Calculated properties

* shorted MIM capacitor with a wurtzite GaN(0001) dielectric and V(110) electrodes, 8 cation planes thick, bcc V strained to fit the film, single domain, at the interface that the polarization points toward: r²SCAN+rVV10 (remark: not checked against measurements; an interface reacted; the film reconstructed here) areal density of contacts from the film's N to the electrode's V 21.4 per nm², shortest length of contacts from the film's N to the electrode's V 1.87 Å, mean length of contacts from the film's N to the electrode's V 1.95 Å, areal density of contacts from the film's Ga to the electrode's V 35.7 per nm², shortest length of contacts from the film's Ga to the electrode's V 2.54 Å, mean length of contacts from the film's Ga to the electrode's V 2.87 Å